Calculated properties

## BaHgO₂ in R-3m, no. 166
DFT-HSE06 results
calculated least direct gap: 3.99 eV

## TlAgI2 in I4/mcm
DFT-HSE06 results
calculated least direct gap: 2.17 eV

## Ba₂ScUO₆ in Fm-3m, no. 225
DFT-r2SCAN results
remark: the magnetic order is undecided
largest atomic moment: 0.87 μB
magnetisation: 0.08 T
lead of parallel spins over the best other order: 0.0 meV per magnetic atom

## KBaCeBiO₆ in F-43m, no. 216
DFT-r2SCAN results
energy of formation: -2.41 eV/atom

## Mn₇O₆F₂ in Cm, no. 8
r2SCAN+U results
density: 4.87 g/cm³
energy above competing phases: 94 meV/atom

## YThPt₂ in Amm2, no. 38
DFT-r2SCAN results
density: 12.67 g/cm³
energy above competing phases: 5 meV/atom
cohesive energy: 6.71 eV/atom
states at Fermi level: 0.82 per eV per atom

## CaNb₂N₄ in Pc, no. 7
DFT-HSE06 results
calculated band gap: 2.20 eV

## Na3Ir4Pd2B6 in C222
DFT-r2SCAN results
net moment: 0.00 μB/atom

## IrTeBr in P3m1, no. 156
DFT-HSE06 results
calculated band gap: 2.00 eV

## MnCoGe in P4/nmm, no. 129
DFT-PBE results
volume: 13.5 Å³/atom

## RbFe₂OF₅ in Imma, no. 74
r2SCAN+U results
volume: 15.6 Å³/atom

## CdSi2As2 in I41/amd
DFT-r2SCAN results
net moment: 0.00 μB/atom